DFT results

the dissociation of adsorbed CH2CH2CH2C into adsorbed CHCH2CH2C and H on Ru(0001) was studied in harmonic transition-state theory on RPBE//rev-vdW-DF2, where its log10 of the forward rate constant in s⁻¹ (200 °C) equals 9.7, its log10 of the forward rate constant in s⁻¹ (300 °C) equals 10.3, its log10 of the forward rate constant in s⁻¹ (400 °C) equals 10.8 and its log10 of the backward rate constant in s⁻¹ (300 °C, per site at unit coverages) equals 7.4. the dissociation of adsorbed AlHI into adsorbed AlH and I on Mo(110) was studied in harmonic transition-state theory on optB88-vdW//rev-vdW-DF2 (remark: the same calculation in rev-vdW-DF2 missed its lab check on barriers; an adsorbate has partly split), where its log10 of the forward rate constant in s⁻¹ (200 °C) equals 12.2, its log10 of the forward rate constant in s⁻¹ (300 °C) equals 12.2 and its log10 of the forward rate constant in s⁻¹ (400 °C) equals 12.2.